Calculated properties

Crystal	Space group	System	Method	Remark	Result	lab value
Ag2TiS3	No. 157	-	r²SCAN+rVV10	-	bulk modulus 79 GPa	-
Sn6GeAs7	No. 148	spin-orbit: if heavy	Eliashberg theory (on r²SCAN's linear response, with PBEsol's spin-orbit correction)	-	coherence length ξ of the defect-free superconductor from r2SCAN, with any correction for spin-orbit interaction 265 nm; spread of the SC gap Δ(k) over the FS (r2SCAN, incl. any SOC correction) 25 %; r2SCAN λ⟨ω²⟩ with spin-orbit correction where applied 121 meV²	-
CdTeSe	No. 198	-	DFT-HSE06	-	calculated band-gap energy 1.2 eV	-
Sn3W2O9	No. 2	(-112)-oriented surface	DFT-r2SCAN	-	specific surface energy 0.3 J/m²	-
Be2Ga2O5	No. 46	-	DFT-PBEsol	-	modulus of rigidity 77 GPa; elastic modulus 201 GPa	-
GaHfNbO6	P42nm	-	DFT-HSE06	-	V/N 11 Å3/atom	-
KCaLa(O2)F4	No. 8	-	DFT-PBEsol	-	heat of formation -3.1 eV per atom	-
Cu4Te3	No. 166	-	rev-vdW-DF2	-	mass per unit volume 6.90 g/cc; ΔE vs. competing phases 56 meV atom⁻¹; N(EF) 0.45 per eV per atom	Cu4Te3 (rickardite): density 7.5 g/cm³
CaO	No. 194	-	DFT-HSE06	-	heat of formation -3.0 eV per atom	CaO (cubic, Fm-3m): formation enthalpy -634.9 kJ/mol (298 K)
2H-TaSe2	-	-	DFT-r2SCAN	-	mass per unit volume 8.01 g/cc	density 8.66 g/cm³ (2H)
ScSbSe3	No. 160	temperature: 600, bands: hse06, carriers: electrons, doping: 19	phonons at Γ and the response to a field (r²SCAN+rVV10)	-	static dielectric constant εs (AMSET input) 38.5; effective POP energy 22 meV	-
TaBeB	No. 187	-	DFT-r2SCAN	-	modulus of rigidity 239 GPa; elastic modulus 546 GPa	-
Li2CuVSe4	No. 111	-	DFT-r2SCAN	-	calculated band-gap energy 1.2 eV	-
Hf2ZnGe2As2	No. 115	spin-orbit: if heavy	the Boltzmann equation for a metal (r²SCAN, scaled by Ziman's formula, with PBEsol's spin-orbit correction)	-	phonon-limited resistivity at 77 K from the Ziman formula (r2SCAN, including any spin-orbit correction) 3.21 μΩ·cm	-
WSeS	No. 187	-	r²SCAN+rVV10	-	modulus of rigidity 41 GPa; elastic modulus 98 GPa	-
PmCu2BS4	No. 152	-	DFT-r2SCAN	4f moments left out	net spin moment 0.0 μB per atom	-